Calculated properties

Within a search for hops corrected in HSE06 (with a learned potential, which alone relaxed some or all structures), orthorhombic Ba<sub>4</sub>Mn<sub>3</sub>O<sub>10</sub> [Cmce, #64] is found to have a HSE06 migration barrier of interstitial Cu along the lowest-energy path of 0.96 eV.
Within r²SCAN, cubic Pr<sub>3</sub>Ni<sub>4</sub>Ga<sub>4</sub> [I-43m, #217] is found to have a crystallographic density D<sub>x</sub> of 7.63 g/cm^3, an energy relative to competing phases of 18 meV/atom and a total DOS at the Fermi energy of 0.60 per eV per atom.